DFT results

Crystal	Space group	Case	Method	Substitution energy [eV]
Ti<sub>4</sub>AlC<sub>2</sub>As	P-6m2	Ga-for-Al substitution (Ga<sub>Al</sub>), 1 in 4	PBEsol	-0.24